Calculations on Ba<sub>2</sub>CaPd<sub>3</sub>Bi<sub>4</sub> [P-4m2, no. 115] with r²SCAN+rVV10 yield an electrons per atom (filled shells, Ba 5p) of 6.0, a band centre from the Fermi level (filled shells, Ba 5p) of -13.74 eV, an electrons per atom (filled shells, Pd 4d) of 9.4, a band centre from the Fermi level (filled shells, Pd 4d) of -2.71 eV, an electrons per atom (filled shells, Bi 6s) of 1.8 and a band centre from the Fermi level (filled shells, Bi 6s) of -10.84 eV.